HSE06 hybrid DFT run on a Si vacancy with added 2 H near the interface of amorphous SiO2 on amorphous InGaZnO4, 1.8 Å into the amorphous SiO2 from interface 1 (remark: one site in one model; includes a wider rearrangement of the stack; this method missed its lab check) finished: transition level above valence band of amorphous InGaZnO4 (+2/0) = 1.59 eV